* Al5GaP3As3 (space group P3m1), (0001) plane strained biaxially by -2%: LDA calculated energy gap 1.06 eV
* ordered Si0.5Sn0.5 (space group F-43m): GW (G₀W₀@LDA) calculated energy gap 0.96 eV
* ordered Cd0.75Zn0.25Te0.5Se0.5 (space group Pm), (001) biaxial strain, ε∥ = -2.25%, ε⊥ = 0: PBE calculated energy gap 0.52 eV
* ordered In0.25Ga0.375Al0.375N (space group Pm), (001) biaxial strain, ε∥ = -3%, ε⊥ = 0: PBEsol calculated energy gap 1.04 eV